When Pt at an interstitial site in 4H-SiC (net spin 1 μB at charge -1 and 0 μB at charge -2) is calculated with HSE06 (remark: such barriers missed their lab check, and real ones can be far lower), the classical barrier to electron trapping by the defect in charge state -1, from configuration-coordinate curves is 0.07 eV and the Marcus electron-capture barrier, q = -1 is 0.07 eV.
We ran r2SCAN-D4//ωB97X-D3(BJ) on gaseous BCl3(NH3) (name: amminetrichloroboron) (remark: not checked against measurements; the ion is at best metastable) and found that its vertical detachment energy of the anion (weakly bound fragments) is 2.11 eV.
When a Ga atom (bonded to 5 O; 2.19 Å from the defect) at an O vacancy (charge +2; the missing O was bonded to 3 Ga; nearest metals Ga at 1.8 Å, Ga at 2.2 Å, Ga at 2.4 Å, Ga at 2.4 Å and Ga at 3.2 Å) in amorphous Ga2O3 is calculated with r2SCAN (remark: not checked against measurements; a learned potential made the glass; includes a lasting rearrangement of the glass; without the cell's charged background, about 0.2 eV higher per unit of positive charge; with the core hole its sign may differ), the initial-state Ga 1s core-level binding energy shift relative to the Ga average in the defect-free film is 0.35 eV and the ΔEB(Ga 1s, initial state) with respect to the same site in the defect-free cell is 0.33 eV.
We ran LAK on r2SCAN geometries on an H on metal at an O vacancy holding one H (charge +1) in amorphous In-Ga-Zn-O (In:Ga:Zn = 1:3:6) (remark: such values missed their lab check, which had only other elements; a learned potential made the glass; some sites include a lasting rearrangement of the glass) and found that its mean magnitude of the ²H quadrupolar coupling constant C_Q over 12 sites is 0.059 MHz, its ²H quadrupole coupling e²qQ/h (C_Q), smallest magnitude among 12 sites is 0.027 MHz, its ²H C_Q magnitude (max. of 12 sites) is 0.093 MHz and its 1σ width of the distribution of ²H quadrupolar coupling (C_Q) magnitudes over 12 sites is 0.020 MHz.
We ran ωB97M-V//ωB97X-D3(BJ) on gaseous Ta(SH)4 (name: tetrakis(sulfanyl)tantalum) and found that its contribution of tantalum 5d atomic orbitals to the molecular orbital that loses an electron on vertical ionization is 79 %, its contribution of hydrogen 1s atomic orbitals to the molecular orbital that loses an electron on vertical ionization is 10 %, its contribution of sulfur 3p atomic orbitals to the molecular orbital that loses an electron on vertical ionization is 5 % and its rms radius of the orbital vacated by ionization without geometry relaxation is 1.7 Å.
When an O atom (in CO; bonded to C, and to W of the surface) of reacted CO2 (split into CO (on W) and O (on W)) on clean W(110) surface (coverage 0.88 per nm²) is calculated with r2SCAN ΔSCF on r2SCAN+rVV10 geometries (remark: not checked against measurements; other products may be lower), the O 1s XPS chemical shift referenced to O bonded to C in the free CO₂ molecule after addition of the adsorbate-free surface's work function is -5.49 eV, the O 1s initial-state shift vs. C-bound O in CO₂(g), adsorbate-free surface work function added is -0.43 eV and the final-state term of ΔBE(O 1s) vs. O bonded to C in gas-phase CO₂, after adding the work function Φ of the adsorbate-free surface is -5.06 eV.
When an O atom (bonded to 3 In; 3.37 Å from the defect) at an O vacancy holding two H (charge +2; as one H on metal and a hydroxyl; the missing O was bonded to 4 In; nearest metals In at 2.0 Å, In at 2.3 Å, In at 2.4 Å, In at 3.0 Å and In at 3.7 Å) in a-In₂O₃ is calculated with HSE06 on r2SCAN geometries (remark: such values missed their lab check; a learned potential made the glass), the electric quadrupole coupling constant C_Q of the O-17 nucleus is 3.43 MHz.
When Ge on Si's site next to interstitial Cl in diamond cubic Si (Fd-3m) (charge +1, C1 symmetry) is calculated with RPBE at r2SCAN's lattice (remark: may depend on the cell's size and k-points), the average Cl–Si bond length over 2 bonds to the defect Cl is 2.168 Å.
When C15 Al₂Sc (#227) (r2SCAN structure) is calculated with LAK + Boltzmann transport with a constant relaxation time (remark: the same calculation in r2SCAN missed its lab check on Hall coefficients for a constant mean free path), the weak-field ordinary Hall coefficient at 295 K is 4.08 ×10⁻¹⁰ m³/C.
When tetragonal (P42/nmc) ZrO₂ co-doped with Y on 6.25% and Ti on 3.12% of the cation sites, with compensating vacancies on 1.56% of the O sites (stress-free, one quasi-random Zr29Y2TiO63 cell) is calculated with HSE06 (remark: not checked against measurements), the min(apc, bpc, cpc) is 5.092 Å, the pseudocubic lattice parameter bpc, with apc ≤ bpc ≤ cpc is 5.092 Å and the max(apc, bpc, cpc) is 5.172 Å.
We ran optB88-vdW//rev-vdW-DF2 on Ti₅Si₃(0001) slab with Si/Ti termination and a NH₃ adsorbate layer (1.44 nm² cell) (remark: not checked against measurements; the program warned about an electronic state) and found that its average adsorption energy per adsorbate at a coverage of 0.7 nm⁻² (negative if bound) is -1.26 eV, its average adsorption energy per adsorbate at a coverage of 2.8 nm⁻² (negative if bound) is -1.11 eV and its average adsorption energy per adsorbate at a coverage of 4.2 nm⁻² (negative if bound) is -1.03 eV.
We ran r2SCAN on r2SCAN+rVV10 geometries on a substrate-free Hf₀.₅Zr₀.₅O₂ film 6 cation layers thick, cut parallel to the (100) plane of the antipolar Pbca crystal (indexed on a 10.0 × 5.2 × 5.1 Å cell, Hf and Zr in alternate planes, 1×2 cell, bare) (remark: not checked against measurements) and found that its surface formation energy (mean of both faces) is 2.0 J/m², its ΔE vs. bulk monoclinic (P21/c) is 588.7 meV per cation, its parent-crystal ΔE vs. bulk monoclinic (P21/c) is 40.9 meV per cation and its vacuum-level difference ΔE_vac between the two sides (absolute value) is 0.00 eV.
We ran PBE0-D3(BJ)//ωB97X-D3(BJ) on the gas-phase dissociative electron attachment e⁻ + TaOF → TaF⁻ + O (remark: not checked against measurements) and found that its 0 K thermochemical limit for the reaction is 7.12 eV.
When an O atom (of a hydroxyl; neighbours In at 2.13 Å (which has 6 O), In at 2.42 Å (5 O), In at 2.50 Å (6 O), In at 2.62 Å (5 O); H at 1.014 Å; 1.01 Å from the defect) at interstitial H (charge -1; as a hydroxyl; nearest metals In at 2.5 Å, In at 2.6 Å, In at 2.6 Å, In at 2.7 Å and In at 3.0 Å) in amorphous ternary oxide containing indium and zinc in a mole ratio of 5 to 1 is calculated with r2SCAN ΔSCF (remark: a learned potential made the glass; it may ionize in a larger cell; metals trap two of the electrons, and in HSE06 such forms are almost never as stable as charge +1; includes a lasting rearrangement of the glass; without the cell's charged background, about 0.2 eV higher per unit of positive charge), the O 1s BE shift vs. mean O BE of the defect-free film is 0.44 eV.
When the gas-phase dissociative electron attachment e⁻ + HfF2(NH3) → HfF(NH3)⁻ + F is calculated with ωB97M-V//ωB97X-D3(BJ) (remark: not checked against measurements; the spin-orbit correction may lower a closed shell slightly too much; a ground state's spin is unsure), the 0 K thermochemical limit for the reaction is 6.69 eV.
When a Ge atom (bonded to 4 O at 1.73 to 1.75 Å; 1.6 Å into the amorphous GeO2 from the interface) in a stack of GeO2 on Ge(001) (model 2) is calculated with r2SCAN ΔSCF on HSE06 geometries (remark: atoms' shifts narrowly missed their lab check; one small model of the interface; includes this model's interface dipole), the EB − ⟨EB⟩ for Ge 2p (average taken inside the Ge layer) is 1.93 eV.
When the reaction Al(CH3)3* → Al vacancy + Al(CH3)3(g) at a top Al atom (originally bonded to 5 F) on α-AlF₃(011̄2), 5c site (1.92 nm² cell) is calculated with rev-vdW-DF2//r2SCAN+rVV10 (remark: not checked against measurements; a state may be metastable; includes a rearrangement of the surface), the energy required for desorption of the etch product is 1.94 eV.
When the reaction P=O + H2O → P(OH)-OH of one molecule with one P=O bond in borophosphosilicate glass with three B and two P to 14 Si (modelled as Si28B6P4O75) (at one 1.46 Å bond picked for a low transition state, with the attacked P bonded to 4 O, and the double bond's O to 1 P, at the transition state) is calculated with r2SCAN+rVV10 (remark: the glass is a bond-switching model; other bonds change too; a higher saddle may lie on the way), the net Bader charge of the phosphorus atom under attack is 3.78 e, the net Bader charge on the double-bond oxygen is -1.45 e, the Bader charge of the molecule-derived O is -1.40 e and the net Bader charge on the transferring H is 0.67 e.
We ran PBEsol ΔSCF on r2SCAN+rVV10 geometries on an Al atom (bonded to 3 N, and to O of the surface) of intact adsorbed Al(NMe2)3 on amorphous Al2O3 with 7.2 OH per nm² (coverage 0.90 per nm²) (remark: not checked against measurements; one small patch, and a learned potential made the glass; the surface is metastable, as it has a lower form; at best metastable, as a reacted form is lower; a bond of the surface opens) and found that its core-level Al 2p3/2 binding-energy shift (relative to Al bonded to 3 N in gaseous Al(NMe2)3) is 0.10 eV.
When 5-atom Al cluster on the Rh(111) surface (lowest form found, unreacted with the surface) is calculated with RPBE (remark: the same calculation in r2SCAN+rVV10 missed its lab check; a larger cell may hold a lower, longer shape), the energy gain per atom on clustering of isolated adatoms (positive if clustering is favourable) is 0.18 eV, the single-atom removal energy, referenced to an isolated adatom on the surface is 0.31 eV, the E_f/atom, referenced to the bulk metal is -0.98 eV, the cluster binding energy per atom with respect to atoms in vacuum (> 0 if bound) is 4.14 eV and the splitting energy into 3-atom + 2-atom adsorbed clusters is 0.36 eV.
When the reaction CH3N(C)CH* → CH3NC* + CH* on Co(0001) is calculated with r2SCAN+rVV10//rev-vdW-DF2 (remark: not checked against measurements), the ΔE_rxn (species adsorbed separately) is -0.38 eV.
We ran HSE06 on a defect pair of Li replacing Zn and an In vacancy in InGaZnO₄ (#10) (with its cations ordered, on the In site with 6 O neighbours at a mean 2.19 Å, net spin 2 μB at charge 0 and 1 μB at charge -1) (remark: the same atoms are lower as another defect; such barriers missed their lab check, and real ones can be far lower) and found that its classical barrier to electron trapping by the defect in charge state 0, from configuration-coordinate curves is 0.12 eV.
When the cleavage of the Si–O bond by aqueous F⁻ in the Si(OSiH₃)F₂-OSiH₃ cluster model of SiO₂ (3 further explicit waters, etchant at 1 mol/L, associative path) is calculated with ωB97M-V/C-PCM//B3LYP-D4 (remark: this method missed its lab check), the Gibbs free energy of the fourth transition state (Si-O bond cleavage) relative to the separated reactants at 25 °C is 25.7 kJ/mol and the ΔG of the product complex vs. separated reactants (25 °C) is -0.8 kJ/mol.
We ran rev-vdW-DF2 on B adatom layer on the (111) face of platinum (1.29 nm² cell) (remark: the surface itself rearranges; may be far too high, as forms that rebuild the surface were set aside) and found that its electron work function at a surface coverage of 21.8 nm⁻² is 5.27 eV, its mean atoms-in-molecules (Bader) net charge per adsorbate at 21.8 per square nanometre is 0.19 e, its electron work function at a surface coverage of 23.3 nm⁻² is 5.20 eV and its mean atoms-in-molecules (Bader) net charge per adsorbate at 23.3 per square nanometre is 0.15 e.
We ran r2SCAN on Si replacing Y in C-type Y₂O₃ (charge +1, on the Y site with 6 O at 2.25 to 2.33 Å, atom: Y with 6 O at 2.20 to 2.68 Å, 4.0 Å from the defect) and found that its ground-state Bader charge of Y is 2.19 e and its Δq_Bader(Y) relative to the pristine bulk is -0.01 e.
When the reaction WBr5(g) + 3/2 Si3H8(g) → WSi2(s) + 5/2 SiBr2(g) + 6 H2(g) is calculated with ωB97M(2) with measured sublimation enthalpies and rev-vdW-DF2's formation energy of the solid (remark: the same calculation in ωB97M-V missed its lab check), the ΔrH(298 K) is -1.29 eV.
We ran ωB97M-V/SMD//B3LYP-D4 on the second transition state in the aqueous cleavage of the Si-O bond of Si(OH)3-OGe(OH)3 (a cluster model of SiGe's oxide) by F⁻ (3 further explicit waters, etchant at 1 mol/L, associative path; at this point: Si-O breaks) and found that its Si(central)–O(leaving) Wiberg index is 0.23, its IAO charge on the central Si atom is 1.94 e and its IAO atomic charge on the departing O atom is -1.00 e.
When the gas-phase dissociation EtCOOH → CH3CHC(O)OH + H (parent molecule: propionic acid) is calculated with ωB97M-V//ωB97X-D3(BJ) (remark: not checked against measurements), the bond strength (BDE, 0 K) is 3.93 eV.
When monoclinic HfO₂, space group P21/c (clamped to the polar phase's (111) plane at +1% biaxial strain, in its own lowest orientation) is calculated with r2SCAN+rVV10, the average Born effective charge of Hf is 5.16 e and the average Born effective charge of O is -2.58 e.
When an O atom (bonded to 1 H at 0.98 Å and 2 Si at 1.74 Å; bonded to the added H; 5.2 Å into the amorphous SiO2 from the interface) at interstitial H (charge +1; 5.1 Å into the amorphous SiO2 from the interface) in a stack of SiO₂ film on the Si(111) substrate is calculated with HSE06 (remark: one small model of the interface), the ground-state O partial charge from intrinsic atomic orbitals is -0.76 e.
We ran PBE0-D3(BJ)/SMD//B3LYP-D4 on the aqueous oxidation of the Si-Si bond of Si(GeH3)(SiH3)(OH)-SiH3 (a cluster model of SiGe) by HO2⁻ (3 further explicit waters, etchant at 1 mol/L, multistep oxidation) (remark: this method missed its lab check) and found that its effective activation Gibbs energy at 25 °C (maximum rise above the lowest preceding minimum, reactants included) is 43.9 kJ/mol and its log10 of the Eyring rate constant per bond (s⁻¹) at 25 °C and 1 M etchant is 5.1.
We ran scalar-relativistic PBE0 on an isolated neutral Al–Xe atom pair (lowest electronic state found, relative to the separate atoms) (remark: not checked against measurements) and found that its E_int at R = 1.2 Å is 67.77 eV, its E_int at R = 1.3 Å is 49.04 eV, its E_int at R = 1.4 Å is 35.40 eV, its E_int at R = 1.5 Å is 25.41 eV, its E_int at R = 1.6 Å is 18.17 eV and its E_int at R = 1.8 Å is 9.267 eV.